First-principles data

Within r2SCAN, Cu substituting for Ti at the Σ13 (510)[001] symmetric tilt grain boundary in rock-salt TiN (energetically preferred site, 0.91 nm² of boundary area per solute atom) is found to have a minimum Cu-N distance from the solute of 1.95 Å, a net atomic charge of the Cu solute (Bader) of 0.55 e and a V_Vor(Cu solute) of 16.0 Å³.